{"compound": "surface-fluorinated monoclinic ZrO₂(1̄11) (F coverage: 18.0 atoms/nm²)", "system": "reaction Zr* + 4 F* + CH3OH(g) → Zr vacancy + ZrF3(OCH3)(g) + HF(g) at a top Zr atom (originally bonded to 6 F; already out on the surface, 6.4 Å from its lattice site), for a reconstructed variant of the surface, lateral cell area 1.33 nm²", "method": "RPBE//r²SCAN+rVV10", "remark": "r2SCAN+rVV10 missed its lab check on which materials etch; the surface has many rebuilt forms, and lower ones may exist; the surface is metastable, as it has a lower form", "energy of the overall reaction per atom removed [eV]": 1.32}